{"formula": "zinc silicate-V", "case": "Si-site Au (Au(Si)), substituted fraction x = 1/4", "xc": "SCAN+rVV10", "cell spin magnetic moment [Bohr magnetons]": 1, "largest single-site spin moment (m_max) [Bohr magnetons]": 0.261}
{"formula": "Cr₃PtN (chromium platinum nitride)", "sg": "Pm3̄m, cubic", "case": "N-site S (S(N)), substituted fraction x = 1/8", "xc": "DFT-PBEsol", "remark": "doubtful: the cells may be in different spin or electronic states, so their differences needn't come from the stated change", "cell spin magnetic moment [Bohr magnetons]": 3.649}
{"formula": "MgZn₇SSe₇", "sg": "Cm, monoclinic", "case": "neutral missing Zn atom (v(Zn)) (site 4 of 5), calculated in a cell of 32 atoms", "xc": "HLE17", "remark": "doubtful", "cell spin magnetic moment [Bohr magnetons]": 1.985}
{"formula": "In₅GaAlP₇ (indium gallium aluminum phosphide)", "sg": "R3m, rhombohedral", "case": "neutral Al antisite on the P site (Al(P)) (site 3 of 7), calculated in a cell of 42 atoms", "xc": "SCAN0", "remark": "doubtful", "cell spin magnetic moment [Bohr magnetons]": 0.500, "largest single-site spin moment (m_max) [Bohr magnetons]": 0.052}
{"formula": "wolframite-type magnesium molybdate", "case": "Mo-site Cd (Cd(Mo)), substituted fraction x = 1/4", "xc": "r²SCAN+D3(BJ)", "cell spin magnetic moment [Bohr magnetons]": 4, "largest single-site spin moment (m_max) [Bohr magnetons]": 0.888}
{"formula": "Sr₂MnGe₂OS₆", "sg": "P4̄2₁m, tetragonal", "case": "Ge-site In (In(Ge)), substituted fraction x = 1/8", "xc": "hybrid DFT (HSE06)", "remark": "not the ground state", "cell spin magnetic moment [Bohr magnetons]": 19, "largest single-site spin moment (m_max) [Bohr magnetons]": 4.437}
{"formula": "Cs₂SbOF₅", "sg": "I4mm, tetragonal", "case": "neutral missing F atom (v(F)) (3-fold site), calculated in a cell of 36 atoms", "xc": "r²SCAN+D4", "cell spin magnetic moment [Bohr magnetons]": 1, "largest single-site spin moment (m_max) [Bohr magnetons]": 0.313}
{"formula": "MgZn₇O₈ (magnesium zinc oxide)", "sg": "Cm, monoclinic", "case": "neutral missing Zn atom (v(Zn)) (site 6 of 7), calculated in a cell of 32 atoms", "xc": "DFT-PBEsol", "remark": "doubtful: the moment doesn't fit the electron count, so bands are partly filled on this k-mesh", "cell spin magnetic moment [Bohr magnetons]": 1.738, "largest single-site spin moment (m_max) [Bohr magnetons]": 0.320}
{"formula": "Sr3Cr2O8", "sg": "C2", "case": "neutral Sr vacancy (8-fold site), 26-atom cell", "xc": "N12", "cell spin magnetic moment [Bohr magnetons]": 2, "largest single-site spin moment (m_max) [Bohr magnetons]": 0.821}
{"formula": "benitoite-type BaSi₄O₉", "case": "Si-site Zn (Zn(Si)) (6-fold site), substituted fraction x = 1/8", "xc": "r²SCAN+D3(BJ)-ATM", "cell spin magnetic moment [Bohr magnetons]": 2, "largest single-site spin moment (m_max) [Bohr magnetons]": 0.253}
{"formula": "Cs₂BeO₂ (cesium beryllium oxide)", "sg": "C2/m, monoclinic", "case": "neutral H in an interstitial position (Hᵢ), calculated in a cell of 30 atoms", "xc": "DFT (r2SCAN)", "cell spin magnetic moment [Bohr magnetons]": 0.926, "largest single-site spin moment (m_max) [Bohr magnetons]": 0.044}
{"formula": "scheelite-type lutetium orthovanadate", "case": "Lu-site Ta (Ta(Lu)), substituted fraction x = 1/4", "xc": "PBEsol+U", "cell spin magnetic moment [Bohr magnetons]": 2, "largest single-site spin moment (m_max) [Bohr magnetons]": 0.991}
{"formula": "MgZnSn₃O₈ (magnesium zinc tin oxide)", "sg": "Cm, monoclinic", "case": "neutral missing Sn atom (v(Sn)) (site 1 of 2), calculated in a cell of 26 atoms", "xc": "r²SCAN+rVV10", "cell spin magnetic moment [Bohr magnetons]": 4, "largest single-site spin moment (m_max) [Bohr magnetons]": 0.792}
{"formula": "filled skutterudite CeFe₄As₁₂", "case": "neutral N in an interstitial position (Nᵢ), calculated in a cell of 34 atoms", "xc": "DFT (r2SCAN)", "cell spin magnetic moment [Bohr magnetons]": 1, "largest single-site spin moment (m_max) [Bohr magnetons]": 0.641}
{"formula": "YSc2N3", "sg": "Pmmn", "case": "C substituting for N (next to 4 Sc and 2 Y), 8.33% C", "xc": "optB86b-vdW", "remark": "doubtful", "cell spin magnetic moment [Bohr magnetons]": 0.269, "largest single-site spin moment (m_max) [Bohr magnetons]": 0.061}
{"formula": "TlCuMnSe₂ (thallium copper manganese selenide)", "sg": "I4̄m2, tetragonal", "case": "Mn-site Al (Al(Mn)), substituted fraction x = 1/5", "xc": "DFT-PBEsol", "remark": "not the ground state", "cell spin magnetic moment [Bohr magnetons]": 19, "largest single-site spin moment (m_max) [Bohr magnetons]": 3.956}